Calculated properties

According to rev-vdW-DF2, Y on Mo's site beside a vacancy of Se in free-standing monolayer 2H-MoSe2 (remark: not checked against measurements) has a formation energy when neutral (from hcp Y, bcc Mo and solid Se) of 2.39 eV.